crystal	symmetry	case	method	remark	result
Sn3SiC4	P-43m	neutral missing carbon atom (V_C), cell size N_atoms = 32	LDA	-	calculated largest spacing between adjacent energy levels near the Fermi level 1.098 eV; calculated E_LUMO − E_HOMO 0.000 eV
Si5C7	Cm	-	GFN1-xTB (tight binding)	-	volume 11.3 Å³ per atom
TaNbAl6	C2/m	(010) surface, 9.6 Å film	GGA-PBEsol	-	mean NN distance 2.692 angstrom; slab thickness between the outermost nuclei 7.715 angstrom; closest atom–atom distance 2.644 angstrom
PbSn2SSe2(10-10)	P-3m1	10.9 Å thin film	GGA-PBEsol	-	electron affinity χ 4.40 eV
Fe3NiSb7As	Pm	-	AM05	-	electronic density of states near the Fermi level (within about 0.4 eV) 0.513 states/eV per atom; DOS spin polarization near E_F -21.67 %; largest atomic spin magnetic moment 0.865 μ_B
MgSnIBr5	-	sheet	HSE	-	calculated band-gap energy 2.59 eV
hexagonal close-packed Ni(10-10)	-	10.6 Å thin film	r2SCAN+rVV10	-	electronic density of states near the Fermi level (within about 0.2 eV) 1.482 states/eV per atom; DOS spin polarization near E_F -82.50 %; largest atomic spin magnetic moment 0.858 μ_B
fluorite-type PtAl2	Fm-3m	(110) surface, 12.6 Å film	GGA-PBE	-	mean NN distance 2.537 angstrom; slab thickness between the outermost nuclei 10.34 angstrom; closest atom–atom distance 2.521 angstrom
NiIr3	Pm-3m	-	SevenNet-l3i5 (machine-learned potential)	-	E_form 0.02 eV/atom
Ta2Se	P4/nmm	neutral missing selenium atom (V_Se), cell size N_atoms = 24	PBE+D3(BJ)	-	electronic density of states near the Fermi level (within about 0.4 eV) 0.551 states/eV per atom
TaW	Pm-3m	neutral missing tungsten atom (V_W), cell size N_atoms = 32	GGA-PBE	-	electronic density of states near the Fermi level (within about 0.4 eV) 0.777 states/eV per atom
anti-rutile Ti2N(0 0 1)	-	6.0 Å thin film	rVV10	-	specific surface energy 2.81 J/m²
Sb3GaSe4Te2	Cm	sheet, 2 layers	LDA	doubtful	workfunction 5.01 eV
TaInS2	P-6m2	(11-20) surface, 8.3 Å film	GGA-PBE	-	specific surface energy 1.09 J/m²
Sn2ZnO3	P21/m	sheet, 1 layer	SevenNet-0+D3(BJ) (machine-learned potential)	-	E_form -1.21 eV/atom
LiGaSe2(11-20)	R3m	8.1 Å thin film	MS2	doubtful: it includes the strain energy of another functional's geometry	specific surface energy 0.26 J/m²
spinel ZnSc2S4	-	-	GGA-PBEsol	-	volume 20.1 Å³ per atom
TiSnS3Se	P3m1	bismuth replacing selenium (Bi_Se), 1 out of 4	PBE+D3(BJ)	-	substitution energy E_sub 1.59 eV
Fe2SSe	P4mm	sheet, 3 layers	PBE+D3(BJ)	doubtful	mean NN distance 2.188 angstrom; out-of-plane distance between the outermost atoms 12.84 angstrom; average spacing between adjacent layers 5.119 angstrom
GaSb(1 0 0)	I-4m2	8.2 Å thin film	GGA-PBE	-	electronic density of states near the Fermi level (within about 0.2 eV) 0.426 states/eV per atom
MgAl(0 0 1)	P2/m	7.6 Å thin film	GGA-PBEsol	doubtful	electronic density of states near the Fermi level (within about 0.2 eV) 0.443 states/eV per atom
ZnGeBr6	R3	sheet, 1 ML	PBEsol+D3	-	cleaving energy 0.27 J/m²
SiGe2C	P-4m2	-	GGA-PBEsol	-	electronic density of states near the Fermi level (within about 0.4 eV) 0.086 states/eV per atom
Y2Sc3AlN6	C2/m	-	GGA-PBE	-	closest atom–atom distance 2.163 angstrom